First-principles data

formula, symmetry, case, functional, remark, result
atomic Al(ads) on the Al-terminated (100) plane of CsCl-type ScAl, -, "bulk-terminated, minimum-surface-energy termination", r²SCAN + transition-state theory with r²SCAN vibrations, this method missed its lab check on pure metals' adatoms, log10 of the defect's own diffusion coefficient in cm²/s at 300 °C -4.8; log10 of the surface mass-transport diffusivity δD in cm³/s at 100 °C (stoichiometric crystal) -27.0; log10 of the surface mass-transport diffusivity δD in cm³/s at 300 °C (stoichiometric crystal) -20.4; log10 of the surface mass-transport diffusivity δD in cm³/s at 400 °C (stoichiometric crystal) -18.7
Al adatom on Al/Nb-terminated D022 Al3Nb(112), -, without surface reconstruction, r²SCAN + transition-state theory with r²SCAN vibrations, this method missed its lab check on pure metals' adatoms; uses lower magnetic states in which it wasn't relaxed, "log10 of the defect's own diffusion coefficient in cm²/s at 300 °C (along [11-1]) -4.2; log10 of the surface mass-transport diffusivity δD in cm³/s at 100 °C (along [11-1], stoichiometric crystal) -23.4; log10 of the surface mass-transport diffusivity δD in cm³/s at 300 °C (along [11-1], stoichiometric crystal) -18.6; log10 of the surface mass-transport diffusivity δD in cm³/s at 400 °C (along [11-1], stoichiometric crystal) -17.3"
Al vacancy on Al-terminated θ-CuAl2(110), -, most stable rearrangement of the surface atoms found with 1×1 periodicity, r²SCAN + transition-state theory with r²SCAN vibrations, this method missed its lab check on pure metals' adatoms; the path runs obliquely to this direction, "log10 of the defect's own diffusion coefficient in cm²/s at 300 °C (along [1-11]) -8.7; log10 of the surface mass-transport diffusivity δD in cm³/s at 100 °C (along [1-11], stoichiometric crystal) -26.7; log10 of the surface mass-transport diffusivity δD in cm³/s at 300 °C (along [1-11], stoichiometric crystal) -21.1; log10 of the surface mass-transport diffusivity δD in cm³/s at 400 °C (along [1-11], stoichiometric crystal) -19.5"
Lu adatom on Al/Lu-terminated C15 Al2Lu(110), -, "bulk-terminated, minimum-surface-energy termination", RPBE + transition-state theory with r²SCAN vibrations, the same calculation in r2SCAN missed its lab check on pure metals' adatoms; its lowest form is Lu on Al's site plus Al adatom; a lower path may exist; this ideal face wouldn't be stable in equilibrium, "log10 of the defect's own diffusion coefficient in cm²/s at 300 °C (across [-110]) -19.2; log10 of the surface mass-transport diffusivity δD in cm³/s at 100 °C (across [-110], stoichiometric crystal) -41.1; log10 of the surface mass-transport diffusivity δD in cm³/s at 300 °C (across [-110], stoichiometric crystal) -29.8; log10 of the surface mass-transport diffusivity δD in cm³/s at 400 °C (across [-110], stoichiometric crystal) -26.7"
"Al adatom on Al3Sc(111) (L12 structure, Al/Sc-terminated)", -, without surface reconstruction, RPBE + transition-state theory with r²SCAN vibrations, the same calculation in r2SCAN missed its lab check on pure metals' adatoms, log10 of the defect's own diffusion coefficient in cm²/s at 300 °C -8.7; log10 of the surface mass-transport diffusivity δD in cm³/s at 100 °C (stoichiometric crystal) -24.8; log10 of the surface mass-transport diffusivity δD in cm³/s at 300 °C (stoichiometric crystal) -19.9; log10 of the surface mass-transport diffusivity δD in cm³/s at 400 °C (stoichiometric crystal) -18.5
titanium disilicide (TiSi2), Cmcm, Si(i) defect, r²SCAN + transition-state theory with r²SCAN vibrations, this method missed its lab check on diffusion in compounds, log10 of the defect's own diffusion coefficient in cm²/s at 300 °C (along a) -9.0
PdSi, Pnma, Pd on Si's site paired with one Si vacancy, PBEsol + transition-state theory with r²SCAN vibrations, the same calculation in r2SCAN missed its lab check on diffusion in compounds, log10 of the defect's own diffusion coefficient in cm²/s at 300 °C (along b) -7.9
the Ca vacancy on Ca-terminated CrB-type CaSi(010), -, "ideal cut, lowest-energy termination", r²SCAN + transition-state theory with r²SCAN vibrations, this method missed its lab check on pure metals' adatoms; uses lower magnetic states in which it wasn't relaxed, "log10 of the defect's own diffusion coefficient in cm²/s at 300 °C (across [001]) -16.0; log10 of the surface mass-transport diffusivity δD in cm³/s at 100 °C (across [001], stoichiometric crystal) -42.9; log10 of the surface mass-transport diffusivity δD in cm³/s at 300 °C (across [001], stoichiometric crystal) -31.1; log10 of the surface mass-transport diffusivity δD in cm³/s at 400 °C (across [001], stoichiometric crystal) -27.9"
Al2Ti, Cmmm, "V(Al) defect, a < b setting", r²SCAN + transition-state theory with r²SCAN vibrations, this method missed its lab check on diffusion in compounds, log10 of the defect's own diffusion coefficient in cm²/s at 300 °C (along c) -11.8
titanium trialuminide (Al3Ti), I4/mmm, "aluminum-on-titanium-site plus titanium monovacancy pair, Strukturbericht D0_22", RPBE + transition-state theory with r²SCAN vibrations, the same calculation in r2SCAN missed its lab check on diffusion in compounds, log10 of the defect's own diffusion coefficient in cm²/s at 300 °C (in the basal plane) -27.2
adatom of aluminum on the Al-terminated (11-1) facet of the C2/m phase of CuAl, -, "lowest-energy (1×1) reconstruction found, cell with β = 125°", r²SCAN + transition-state theory with r²SCAN vibrations, this method missed its lab check on pure metals' adatoms; its lowest form is Al vacancy plus 2 × Al adatom; a lower form of the defect may exist; this form of the face wouldn't be stable in equilibrium; the path runs obliquely to this direction, log10 of the defect's own diffusion coefficient in cm²/s at 300 °C (across [1-10]) -8.7
Ir_ad on Ir/Si-terminated IrSi(010) (MnP type), -, without surface reconstruction, RPBE + transition-state theory with r²SCAN vibrations, "the same calculation in r2SCAN missed its lab check on pure metals' adatoms; the perfect crystal would probably distort at 0 K; a lower path may exist; this ideal face wouldn't be stable in equilibrium; the crystal distorts easily, so it may depend on the cell", log10 of the defect's own diffusion coefficient in cm²/s at 300 °C (across [100]) -19.9
the Al vacancy on Al-terminated D022 Al3V(101), -, "ideal cut, lowest-energy termination", RPBE + transition-state theory with r²SCAN vibrations, the same calculation in r2SCAN missed its lab check on pure metals' adatoms; a lower form of the defect may exist; this ideal face wouldn't be stable in equilibrium, "log10 of the defect's own diffusion coefficient in cm²/s at 300 °C (across [010]) -8.8; log10 of the surface mass-transport diffusivity δD in cm³/s at 100 °C (across [010], stoichiometric crystal) -25.4; log10 of the surface mass-transport diffusivity δD in cm³/s at 300 °C (across [010], stoichiometric crystal) -19.7; log10 of the surface mass-transport diffusivity δD in cm³/s at 400 °C (across [010], stoichiometric crystal) -18.2"
Al3Ni, Pnma, Ni(i) defect, PBEsol + transition-state theory with r²SCAN vibrations, the same calculation in r2SCAN missed its lab check on diffusion in compounds, log10 of the defect's own diffusion coefficient in cm²/s at 300 °C (along a) -13.2
Si adatom on Ni-terminated δ-Ni2Si(100), -, "bulk-terminated, minimum-surface-energy termination", r²SCAN + transition-state theory with r²SCAN vibrations, this method missed its lab check on pure metals' adatoms, "log10 of the defect's own diffusion coefficient in cm²/s at 300 °C (along [010]) -10.4; log10 of the surface mass-transport diffusivity δD in cm³/s at 100 °C (along [010], stoichiometric crystal) -30.1; log10 of the surface mass-transport diffusivity δD in cm³/s at 300 °C (along [010], stoichiometric crystal) -23.2; log10 of the surface mass-transport diffusivity δD in cm³/s at 400 °C (along [010], stoichiometric crystal) -21.3"
Ir adatom on fcc Ir(111), -, without surface reconstruction, r²SCAN + transition-state theory with r²SCAN vibrations, this method missed its lab check; uses lower magnetic states in which it wasn't relaxed, log10 of the defect's own diffusion coefficient in cm²/s at 300 °C -6.2; log10 of the surface mass-transport diffusivity δD in cm³/s at 100 °C -39.6; log10 of the surface mass-transport diffusivity δD in cm³/s at 300 °C -29.2; log10 of the surface mass-transport diffusivity δD in cm³/s at 400 °C -26.4
palladium silicide (Pd2Si), P-62m, V(Pd) defect, RPBE + transition-state theory with r²SCAN vibrations, "the same calculation in r2SCAN missed its lab check on diffusion in compounds; the vibrations may not be converged with the k-points; the crystal distorts easily, so it may depend on the cell; may be far off, as the crystal is nearly unstable", log10 of the defect's own diffusion coefficient in cm²/s at 300 °C (along c) -9.2
Si adatom on the C40-type TaSi2(10-10) surface terminated by Si atoms, -, most stable rearrangement of the surface atoms found with 1×1 periodicity, r²SCAN + transition-state theory with r²SCAN vibrations, this method missed its lab check on pure metals' adatoms; its lowest form is Si vacancy plus 2 × Si adatom; a lower path may exist; this form of the face wouldn't be stable in equilibrium, log10 of the defect's own diffusion coefficient in cm²/s at 300 °C (along [010]) -13.1
Ti5Si3, P63/mcm, Si vacancy, RPBE + transition-state theory with r²SCAN vibrations, the same calculation in r2SCAN missed its lab check on diffusion in compounds; a lower path may exist, log10 of the defect's own diffusion coefficient in cm²/s at 300 °C (in the basal plane) -33.8
the Al vacancy on Al/Ni-terminated CsCl-type NiAl(110), -, ideal cut, RPBE + transition-state theory with r²SCAN vibrations, the same calculation in r2SCAN missed its lab check on pure metals' adatoms, "log10 of the defect's own diffusion coefficient in cm²/s at 300 °C (along [001]) -11.2; log10 of the surface mass-transport diffusivity δD in cm³/s at 100 °C (along [001], stoichiometric crystal) -42.6; log10 of the surface mass-transport diffusivity δD in cm³/s at 300 °C (along [001], stoichiometric crystal) -31.2; log10 of the surface mass-transport diffusivity δD in cm³/s at 400 °C (along [001], stoichiometric crystal) -28.1"
Si vacancy on the Sc/Si-terminated (010) surface of CrB-type ScSi, -, "bulk-terminated, minimum-surface-energy termination", RPBE + transition-state theory with r²SCAN vibrations, the same calculation in r2SCAN missed its lab check on pure metals' adatoms; uses lower magnetic states in which it wasn't relaxed, "log10 of the defect's own diffusion coefficient in cm²/s at 300 °C (across [001]) -26.2; log10 of the surface mass-transport diffusivity δD in cm³/s at 100 °C (across [001], stoichiometric crystal) -69.9; log10 of the surface mass-transport diffusivity δD in cm³/s at 300 °C (across [001], stoichiometric crystal) -48.2; log10 of the surface mass-transport diffusivity δD in cm³/s at 400 °C (across [001], stoichiometric crystal) -42.2"
Si adatom on the Pt-terminated (101) surface of I4/mmm Pt2Si, -, "bulk-terminated, minimum-surface-energy termination", r²SCAN + transition-state theory with r²SCAN vibrations, this method missed its lab check on pure metals' adatoms; this ideal face wouldn't be stable in equilibrium, "log10 of the defect's own diffusion coefficient in cm²/s at 300 °C (across [010]) -5.9; log10 of the surface mass-transport diffusivity δD in cm³/s at 100 °C (across [010], stoichiometric crystal) -29.2; log10 of the surface mass-transport diffusivity δD in cm³/s at 300 °C (across [010], stoichiometric crystal) -22.6; log10 of the surface mass-transport diffusivity δD in cm³/s at 400 °C (across [010], stoichiometric crystal) -20.7"
Nb adatom on the Nb/Si-terminated (11-20) surface of C40 NbSi2, -, "bulk-terminated, minimum-surface-energy termination", RPBE + transition-state theory with r²SCAN vibrations, the same calculation in r2SCAN missed its lab check on pure metals' adatoms; a lower path may exist; may not be converged with the cell's size; this ideal face wouldn't be stable in equilibrium, "log10 of the defect's own diffusion coefficient in cm²/s at 300 °C (along [001]) -28.3; log10 of the surface mass-transport diffusivity δD in cm³/s at 100 °C (along [001], stoichiometric crystal) -66.5; log10 of the surface mass-transport diffusivity δD in cm³/s at 300 °C (along [001], stoichiometric crystal) -46.5; log10 of the surface mass-transport diffusivity δD in cm³/s at 400 °C (along [001], stoichiometric crystal) -40.9"
Al3Hf, I4/mmm, "aluminum-on-hafnium-site plus hafnium monovacancy pair, Strukturbericht D0_22", r²SCAN + transition-state theory with r²SCAN vibrations, "this method missed its lab check on diffusion in compounds; its lowest form is 2 × Hf vacancy plus Al interstitial; an unusually large prefactor, for which the harmonic approximation is untested", log10 of the defect's own diffusion coefficient in cm²/s at 300 °C (along c) -40.7